First-principles data

compound  symmetry  method  result
monoclinic Ba2Cu2ThS5(10-1) slab  C2/m  r2SCAN+rVV10  surface energy γ 0.55 J m⁻²
Ru2Si  Pnma  r²SCAN  intermediate principal plasma energy normalized to the largest 0.75; solar absorptance of a flat surface 37 %; visible light transmission (VLT) at 10 nm film thickness 14 %; Q_LSP (−ε′/ε″) at 633 nm 0.02; reflectance at 633 nm 61 %; reflectance contrast between polarisations at 633 nm 5 points